Calculated properties

compound & system & theory & remark & result \\
\hline
interstitial O atom near the interface of Al$_2$O$_3$ with Al$_{0.25}$Ga$_{0.75}$N(0001) & 3.8 Å into the amorphous Al2O3 from interface 1, the Ga face, (0001), of Al0.25Ga0.75N against Al2O3, bonded to 2 Al + 1 O at charge 0, bonded to 3 Al at charge -2 & r2SCAN & one site in one model; the same calculation in HSE06 missed its lab check & Fermi level position above the Al$_{0.25}$Ga$_{0.75}$N VBM where the stable charge state changes between 0 and -2 0.94 eV \\
gallium vacancy near the interface of SiO$_2$ with the two polar faces of Al$_{0.25}$Ga$_{0.75}$N & 0.8 Å into the Al0.25Ga0.75N from interface 1, the metal face, (0001), of Al0.25Ga0.75N against SiO2, at a site bonded to 3 N + 1 O & HSE06 & one site in one model; one charge is only metastable; the defect moves or rebonds away from this site; includes a wider rearrangement of the stack; not converged with the cell's size; this method missed its lab check & Fermi level position above the Al$_{0.25}$Ga$_{0.75}$N VBM where the stable charge state changes between +4 and +3 -0.27 eV; distance below the Al$_{0.25}$Ga$_{0.75}$N CBM of the Fermi level at which charge states +4 and +3 have equal formation energy 3.99 eV; thermodynamic charge-state transition energy (+4/+3) measured from the valence band top of amorphous SiO$_2$ 0.71 eV; (+4/+3) charge transition level below the CBM of amorphous SiO$_2$ 6.77 eV \\
N vacancy decorated with 2 H atoms in the interfacial region of Si$_3$N$_4$ on the polar faces of Al$_{0.25}$Ga$_{0.75}$N & 1.2 Å into the amorphous Si3N4 from interface 1, the metal face, (0001), of Al0.25Ga0.75N against Si3N4 & HISS & one site in one model; a metastable level in HSE06; the defect moves or rebonds away from this site; the same calculation in HSE06 missed its lab check & Fermi level position above the Al$_{0.25}$Ga$_{0.75}$N VBM where the stable charge state changes between +3 and +2 2.50 eV \\
Ga-vacancy defect near the interface of a pseudomorphically strained Al$_{0.25}$Ga$_{0.75}$N epilayer on GaN(0001) & 4.2 Å into the Al0.25Ga0.75N from interface 1, the Ga face, (0001), of GaN against Al0.25Ga0.75N, at a site bonded to 4 N & HSE06 & one site in one model; the defect moves or rebonds away from this site; not converged with the cell's size; this method missed its lab check & Fermi level position above the Al$_{0.25}$Ga$_{0.75}$N VBM where the stable charge state changes between +3 and 0 0.98 eV; distance below the Al$_{0.25}$Ga$_{0.75}$N CBM of the Fermi level at which charge states +3 and 0 have equal formation energy 2.73 eV \\